Calculated properties

cubic Zr3Al [Pm-3n] by PET-OMAD-S (machine-learned potential) → Voigt–Reuss–Hill shear modulus 38.57 GPa, VRH-averaged elastic modulus E 101.6 GPa, c11 175.0 GPa, c12 51.88 GPa, c44 27.94 GPa, polycrystalline Poisson's ratio ν (Hill average) 0.318 [experimental value: Zr3Al (L1_2, Pm-3m): Young's modulus = 135 GPa]